Computed values

Crystal	Space group	System	Method	Remark	Result
Hf2Zr3S7Se3	-	Hf-site vanadium (next to 2 S and 4 Se) in a sheet, 1 in 4	TASK	-	CBM depth below vacuum 5.93 eV
V2Sn2SSe7	Cm	-	r²SCAN	doubtful: it includes the strain energy of another functional's geometry	formation enthalpy -0.57 eV/atom
Ta4NbW	#123	(110) slab, 4.6 Å film	r2SCAN+SOC	-	calculated bandgap 0.00 eV
RhSn4	#68	(110) slab, 11.1 Å film	PBEsol	-	vacuum work function 4.23 eV
WPt6Ni	#123	neutral H_{i} center, 32-atom cell, from the pure elements	MACE-MPA-0 (machine-learned potential)	-	formation enthalpy 0.41 eV
LaPd2Sn2	C2/m	(010) surface, 10.2 Å film	r2SCAN+SOC	-	vacuum work function 3.87 eV
Co2PdNi3	#12	(010) slab, 11.4 Å film	PET-OMat-S (machine-learned potential)	-	surface energy σ 2.35 J m-2
Ti2VSi2Ge	#65	(010) slab, 6.4 Å film	r2SCAN+rVV10	doubtful	vacuum work function 3.78 eV
MgHg2SSe2	#36	-	PBEsol	without LO-TO splitting	highest phonon wavenumber at q = 0 (without LO–TO splitting) 347 cm^-1
KAcSeTe	#160	(11-20) slab, 7.0 Å film	SG4	-	calculated minimum direct band gap 1.559 eV
Y2Ir3Ga	R-3m	-	r²SCAN	-	a 5.548 Å; lattice constant c 12.05 Å
MgPdAuZn	#216	(110) slab, 8.8 Å film	r²SCAN	-	surface energy σ 1.07 J m-2
Hg2ZnTe3	#119	P_{Te} center (next to 4 Hg), 1 in 15	HSE06	-	calculated largest gap near EF 0.565 eV; calculated gap between the highest occupied and lowest unoccupied levels 0.000 eV
In5Te2Se2S	R3m	P substituting for S, 1 in 4	PET-OMat-S (machine-learned potential)	-	energy of substitution 0.61 eV
La9Ga4	#87	(110) slab, 8.6 Å film	HSE12s	-	vacuum work function 2.99 eV
LaNb2Al4	#139	(100) slab, 10.5 Å film	r2SCAN+SOC	-	surface energy σ 1.61 J m-2